compound	space group	method	result
SrZn2InAl	I4mm	r2SCAN	interband ε2 (3 eV) 17; interband ε2 (5 eV) 3.7
TiCuSn	I4/mmm	r2SCAN	interband ε2 (0.5 eV) 33; interband ε2 (0.75 eV) 23; interband ε2 (1 eV) 24; interband ε2 (1.25 eV) 28; interband ε2 (1.5 eV) 28; interband ε2 (2 eV) 18
Y3Au2Ga	P4/mmm	r2SCAN	interband ε2 (3 eV) 11; interband ε2 (5 eV) 6.1
ZrP2	P4/nmm	r2SCAN	interband ε2 (0.5 eV) 30; interband ε2 (0.75 eV) 17; interband ε2 (1 eV) 12; interband ε2 (1.25 eV) 10; interband ε2 (1.5 eV) 13; interband ε2 (2 eV) 24
CuAlSi	F-43m	r2SCAN	interband ε2 (3 eV) 50; interband ε2 (5 eV) 7.5
MgPdGa	P-6m2	r2SCAN	interband ε2 (0.5 eV) 26; interband ε2 (0.75 eV) 50; interband ε2 (1 eV) 29; interband ε2 (1.25 eV) 18; interband ε2 (1.5 eV) 19; interband ε2 (2 eV) 20
BaMg11Au	C2/m	r2SCAN	interband ε2 (3 eV) 5.4; interband ε2 (5 eV) 1.5
ZnAuTe2	I-42d	r2SCAN+rVV10	interband ε2 (3 eV) 3.9; interband ε2 (5 eV) 8.9
BaSrAuGe2Si	Fmmm	r2SCAN	interband ε2 (0.5 eV) 18; interband ε2 (0.75 eV) 39; interband ε2 (1 eV) 21; interband ε2 (1.25 eV) 15; interband ε2 (1.5 eV) 11; interband ε2 (2 eV) 18
Ni8PdP2	P-1	r2SCAN	interband ε2 (0.5 eV) 111; interband ε2 (0.75 eV) 67; interband ε2 (1 eV) 46; interband ε2 (1.25 eV) 33; interband ε2 (1.5 eV) 25; interband ε2 (2 eV) 18
Hf2AsTe2	R-3m	r2SCAN+rVV10	interband ε2 (0.5 eV) 15; interband ε2 (0.75 eV) 12; interband ε2 (1 eV) 8.1; interband ε2 (1.25 eV) 4.2; interband ε2 (1.5 eV) 3.7; interband ε2 (2 eV) 11
TiTaS4	C2/m	r2SCAN+rVV10	interband ε2 (0.5 eV) 4.4; interband ε2 (0.75 eV) 1.3; interband ε2 (1 eV) 5.9; interband ε2 (1.25 eV) 7.6; interband ε2 (1.5 eV) 9.5; interband ε2 (2 eV) 11
Ca2Rh3P2	C2/m	r2SCAN	interband ε2 (3 eV) 10; interband ε2 (5 eV) 5.4
Ca2Ru2SnSi	P4mm	r2SCAN	interband ε2 (3 eV) 12; interband ε2 (5 eV) 6.8
Y2PtZn5	Cmcm	r2SCAN	interband ε2 (3 eV) 7.3; interband ε2 (5 eV) 6.9
Hf2Pd4In3	P-3m1	r2SCAN	interband ε2 (0.5 eV) 44; interband ε2 (0.75 eV) 35; interband ε2 (1 eV) 39; interband ε2 (1.25 eV) 31; interband ε2 (1.5 eV) 19; interband ε2 (2 eV) 14
Y4PtPTe2	P2/m	r2SCAN+rVV10	interband ε2 (3 eV) 11; interband ε2 (5 eV) 10
Sr3In4Sn4	Immm	r2SCAN	interband ε2 (3 eV) 16; interband ε2 (5 eV) 3.7
Ba2Au5Ga5	Amm2	r2SCAN	interband ε2 (3 eV) 12; interband ε2 (5 eV) 5.3
Ti3MoC4	I4/mmm	r2SCAN	interband ε2 (0.5 eV) 43; interband ε2 (0.75 eV) 27; interband ε2 (1 eV) 28; interband ε2 (1.25 eV) 13; interband ε2 (1.5 eV) 11; interband ε2 (2 eV) 12
Sc3AsTe3	P63/m	r2SCAN+rVV10	interband ε2 (3 eV) 8.6; interband ε2 (5 eV) 5.7
MgNi6P4	P-6m2	r2SCAN	interband ε2 (3 eV) 12; interband ε2 (5 eV) 8.6
SrAg2	P6/mmm	r2SCAN	interband ε2 (3 eV) 5.0; interband ε2 (5 eV) 3.5
Ba2CuZn2	C2/m	r2SCAN	interband ε2 (3 eV) 5.2; interband ε2 (5 eV) 3.3
Zr5S4	I4/m	r2SCAN	interband ε2 (0.5 eV) 54; interband ε2 (0.75 eV) 40; interband ε2 (1 eV) 27; interband ε2 (1.25 eV) 21; interband ε2 (1.5 eV) 22; interband ε2 (2 eV) 13
LaY3Ag4	P4/mmm	r2SCAN	interband ε2 (3 eV) 8.1; interband ε2 (5 eV) 5.9
Nb2V3Ge	R-3m	r2SCAN	interband ε2 (0.5 eV) 122; interband ε2 (0.75 eV) 61; interband ε2 (1 eV) 34; interband ε2 (1.25 eV) 38; interband ε2 (1.5 eV) 32; interband ε2 (2 eV) 34
Sr2MgAu4Si3	P-4m2	r2SCAN	interband ε2 (0.5 eV) 45; interband ε2 (0.75 eV) 26; interband ε2 (1 eV) 18; interband ε2 (1.25 eV) 16; interband ε2 (1.5 eV) 13; interband ε2 (2 eV) 14
BaCu4Sb2	R-3m	r2SCAN	interband ε2 (0.5 eV) 17; interband ε2 (0.75 eV) 11; interband ε2 (1 eV) 9.4; interband ε2 (1.25 eV) 8.1; interband ε2 (1.5 eV) 10; interband ε2 (2 eV) 16
Mg2Au4Al3	Cmce	r2SCAN	interband ε2 (3 eV) 13; interband ε2 (5 eV) 3.8
Ta2MoB6	P6/mmm	r2SCAN	interband ε2 (3 eV) 8.7; interband ε2 (5 eV) 9.3
YTi2Rh4Al	R-3m	r2SCAN	interband ε2 (0.5 eV) 37; interband ε2 (0.75 eV) 37; interband ε2 (1 eV) 35; interband ε2 (1.25 eV) 26; interband ε2 (1.5 eV) 26; interband ε2 (2 eV) 19